Computed values

According to r²SCAN on r²SCAN+rVV10 geometries, reacted B2H6 (rearranged) on bare AlN(10-10) (coverage 1.08 per nm²) (remark: other products may be lower) has an adsorption-induced vacuum level shift ΔE_vac (relative to the surface without adsorbate) of 0.28 eV.

According to r²SCAN on r²SCAN+rVV10 geometries, the adsorbed product of the step OH* + MeSO3H → O3SMe* + H2O on hydroxylated anatase TiO2(001), with 4.7 terminal OH per nm² (coverage 0.78 per nm²) (remark: the real surface's full reconstruction is left out; the product may have lower forms) has an adsorption-induced vacuum level shift ΔE_vac (relative to the surface without adsorbate) of -0.29 eV.

According to r²SCAN on r²SCAN+rVV10 geometries, the adsorbed product of the step O-H* + O-GeH3* → (O)2GeH2* + H2 (earlier: Ge2H6 binds at O-H and loses GeH3 as GeH4; GeH3 = germyl) on amorphous SiO2 bearing 4.1 OH groups per square nanometer (coverage 0.69 per nm²) (remark: one small patch, and a learned potential made the glass; the surface is metastable, as it has a lower form; the product may have lower forms) has an adsorption-induced vacuum level shift ΔE_vac (relative to the surface without adsorbate) of -0.19 eV.

At the r²SCAN on r²SCAN+rVV10 geometries level, intact adsorbed TaCl5 on bare (110) face of GaAs (coverage 0.74 per nm²) shows an adsorption-induced vacuum level shift ΔE_vac (relative to the surface without adsorbate) of 0.20 eV.

At the r²SCAN on r²SCAN+rVV10 geometries level, intact adsorbed Si(OEt)4 on (0001) surface of β-Si3N4 with NH2 and NH coverages of 6.0 and 6.0 nm⁻² (coverage 0.67 per nm²) shows an adsorption-induced vacuum level shift ΔE_vac (relative to the surface without adsorbate) of -0.11 eV.

According to r²SCAN on r²SCAN+rVV10 geometries, intact adsorbed acetic acid on bare (111) face of Cu2O (coverage 0.81 per nm²) (remark: another termination may be more stable; the surface is metastable, as it has a lower form; includes a rearrangement of the slab) has an adsorption-induced vacuum level shift ΔE_vac (relative to the surface without adsorbate) of -0.82 eV.

According to r²SCAN on r²SCAN+rVV10 geometries, reacted H2S (split into SH (on La) and H (on O)) on hydroxylated hexagonal La2O3(0001), with 10.0 OH per nm² (coverage 0.83 per nm²) (remark: one of several forms of this termination; the surface is metastable, as it has a lower form; other products may be lower) has an adsorption-induced vacuum level shift ΔE_vac (relative to the surface without adsorbate) of 1.34 eV.

According to r²SCAN on r²SCAN+rVV10 geometries, reacted HCl (split into Cl (on In) and H (on O)) on hydroxylated bixbyite In2O3(111), with 3.4 bridging OH per nm² (coverage 0.56 per nm²) (remark: other products may be lower) has an adsorption-induced vacuum level shift ΔE_vac (relative to the surface without adsorbate) of 0.25 eV.

According to r²SCAN on r²SCAN+rVV10 geometries, reacted HCl (split into Cl (on Hf) and H (on O)) on hydroxylated monoclinic HfO2(001), with 7.6 bridging OH per nm² (coverage 0.95 per nm²) (remark: other products may be lower) has an adsorption-induced vacuum level shift ΔE_vac (relative to the surface without adsorbate) of 0.23 eV.

At the r²SCAN on r²SCAN+rVV10 geometries level, intact adsorbed SiF2 on Si(100)-2×1 surface saturated with H–Si–Si–OH dimers, all oriented the same way within a row (coverage 0.85 per nm²) (remark: the surface is metastable, as it has a lower form; at best metastable, as a reacted form is lower) shows an adsorption-induced vacuum level shift ΔE_vac (relative to the surface without adsorbate) of 0.49 eV.

According to r²SCAN on r²SCAN+rVV10 geometries, reacted AlCl3 (split into AlCl2 (on Ga and N) and Cl (on Ga)) on bare (10-10) face of GaN (coverage 1.01 per nm²) (remark: other products may be lower) has an adsorption-induced vacuum level shift ΔE_vac (relative to the surface without adsorbate) of 0.64 eV.

According to r²SCAN on r²SCAN+rVV10 geometries, intact adsorbed RuCp2 on amorphous Al2O3 with 7.2 OH per nm² (coverage 0.90 per nm²) (remark: one small patch, and a learned potential made the glass; the surface is metastable, as it has a lower form) has an adsorption-induced vacuum level shift ΔE_vac (relative to the surface without adsorbate) of -0.16 eV.